First-principles data

Compound & Space group & Functional & Result \\
\hline
orthorhombic Bi2AlNaRb2 & Ibam, No. 72 & a symmetry test for polarity (on r2SCAN+rVV10's structure) & ideal polarisation reversal field 0.0 MV/cm; ratio of the ideal switching field to the depolarizing field P/ε0 0.0 %; ratio of the polar well depth to the switching barrier 0.0 % \\
TaO2(OH) & Ima2 & a switching path (energies and Berry phases in r2SCAN+D4) & ideal polarisation reversal field 10.6 MV/cm \\
orthorhombic AgLiNa2Te2 & Pmc21, No. 26 & a switching path (energies and Berry phases in r2SCAN+rVV10) & ideal polarisation reversal field 6.9 MV/cm \\
Rb4Be3P3Br & P-6m2 & a symmetry test for polarity (on r2SCAN+rVV10's structure) & ideal polarisation reversal field 0.0 MV/cm \\